Calculated properties

Within r2SCAN, O on N's site in wurtzite InN (P63mc) (charge +1) is found to have a distance from O to In (the 4 nearest In) of 2.24 Å and a stretching force constant between O and In (the 4 nearest In) of 2.9 eV/Å².
Within DD-PBE0, interstitial F in a non-crystalline In-Ga-Zn mixed oxide (In:Ga:Zn = 1:2:1 by moles of metal) (at a site where it rests at charge -1 as a fluoride ion, with F bonded to Ga at 2.01 Å, In at 2.40 Å, Fermi level at the conduction band minimum, against ½F2) (remark: a learned potential made the glass; not checked against measurements; one site in one model) is found to have a formation energy (charge -1) of -3.66 eV.
Within r2SCAN+rVV10, iridium cluster (n = 3) on a graphene support (unreacted with the surface) (remark: this method missed its lab check) is found to have an energy of the heaped or upright form less the flat-lying form of -0.56 eV.
A nearest-neighbor Ge_Si–N_Si pair in silicon (Si) (charge 0, spin 1/2, about C3v symmetry, nucleus: Si with 4 Si at 2.35 to 2.36 Å, 7.6 Å from the atom with the most spin, mean of 3 alike) was studied in PBEsol on HSE06 geometries (remark: sensitive to the k-mesh), where its net spin on the atom (in its Voronoi cell) equals 0.009 electrons.